DFT results

A random mixed crystal of CuAl₀.₅Fe₀.₅S₂ in I4̄2d, #122 was studied in HSE, where its calculated band gap equals 1.79 eV.
Within r²SCAN, a random mixed crystal of Cu₂Zn₀.₂₅Fe₀.₇₅SiS₄ in Pmn2₁, #31 is found to have a mean nearest neighbour distances (Zn–S) of 2.35 Å and a mean nearest neighbour distances (Fe–S) of 2.33 Å.
Within DD-RSH-CAM, the point defect N_{Si} in Ba₂Si₅N₈ in Pmn2₁, #31 (Wyck. 2a, frac. coords. 0 0.95 0.69) (remark: further charges may be stable) is found to have a transition level above valence band (+1/0) of 1.39 eV, a transition level below conduction band (+1/0) of 3.52 eV, a transition level above valence band (0/-1) of 3.77 eV and a transition level below conduction band (0/-1) of 1.14 eV.
The point defect Biᵢ in Sr₄BiI₅ in C2/m, #12 was studied in r²SCAN+rVV10 with HSE06 band edges (remark: further charges may be stable), where its unpaired electrons (charge +2) equals 1, its unpaired electrons (charge +1) equals 0.00, its unpaired electrons (charge -1) equals 0.00 and its unpaired electrons (charge -3) equals 0.00.
The point defect Hᵢ in Cu₂MgSiSe₃S in Cm, #8 was studied in r²SCAN with HSE06 band edges, where its transition level above valence band (+1/-1) equals 0.93 eV and its transition level below conduction band (+1/-1) equals 1.29 eV.
The (001) facet of La₆P₃SeS₂ in C2/m, #12 (top layer P, then La and Se and, on the other side, top layer La, then S) was studied in r²SCAN+rVV10, where its mean surface energy equals 1.53 J/m² and its mean tensile surface stress averaged over directions equals 0.2 N/m.
Within r²SCAN+rVV10, GdSbBr₆ in C2, #5 is found to have a sizes of spin moments (with spin-orbit coupling, Gd) of 6.95 μB and a net spin moment (with spin-orbit coupling) of 6.98 μB per formula unit.
The point defect Vac_{Cu} in CuIn₂PS₂ in I4̄m2, #119 (under the most favorable growth conditions for the defect) was studied in r²SCAN with HSE06 band edges, where its formation energy with Fermi level in mid gap equals 0.78 eV.